Simulation summary

With SCAN, we obtain for cubic BaSnO3 [Pm-3m] a theoretical max. energy gap near EF of 0.898 eV and a theoretical occupied-unoccupied gap of 0.898 eV. Experimentally, it has a band gap of 3.1 eV (perovskite). Calculations on a neutral vacant Se site (next to 2 Bi and 1 Sb) in a sheet of Bi1 Sb1 Se3 (20-atom host supercell) with PBE yield a theoretical max. energy gap near EF of 0.317 eV and a theoretical occupied-unoccupied gap of 0.317 eV.